Calculated properties

formula; system; theory; remark; result
H3O⁺-assisted cleavage of the In–O bond by HF in water for the In(OH)F(H2O)-OIn(OH)2(H2O) cluster model of In2O3; 3 extra explicit H2O, [preassociated etchant] = 1 M, via initial coordination of the entering group to the metal; PBE0-D3(BJ)/SMD//B3LYP-D4; "this method missed its lab check; includes the metal's uptake of water; the metal may hold too few waters; forms with a further bridge, which can be much lower, were left out"; "G(reactant complex) − G(separated reactants) at 25 °C -95.4 kJ/mol; first transition-state free energy referenced to the reactants at infinite separation (indium–fluorine bond formation, 25 °C) -78.0 kJ/mol; G(intermediate) − G(separated reactants) at 25 °C (bond intact, new non-aqua ligand on the metal) -115.5 kJ/mol; relative free energy of TS2 at 25 °C (In-O cleavage, separated reactants taken as zero) -75.7 kJ/mol; Gibbs free energy of the product complex relative to the separated reactants at 25 °C -87.9 kJ/mol"
aqueous-phase scission of the zirconium–oxygen bond in Zr(OH)3-OZr(OH)3 (a molecular model for ZrO2) by the F⁻ ion; with 3 extra explicit water molecules and 1 M etchant, route where the new group first attaches to the metal; PBE0-D3(BJ)/SMD//B3LYP-D4; "this method missed its lab check; includes the metal's uptake of water; the metal may hold too few waters; forms with a further bridge, which can be much lower, were left out"; "G(reactant complex) − G(separated reactants) at 25 °C -19.6 kJ/mol; first transition-state free energy referenced to the reactants at infinite separation (zirconium–fluorine bond formation, 25 °C) 13.0 kJ/mol; G(intermediate) − G(separated reactants) at 25 °C (bond intact, new non-aqua ligand on the metal) -55.6 kJ/mol; relative free energy of TS2 at 25 °C (Zr-O cleavage, separated reactants taken as zero) -13.1 kJ/mol; Gibbs free energy of the product complex relative to the separated reactants at 25 °C -35.8 kJ/mol"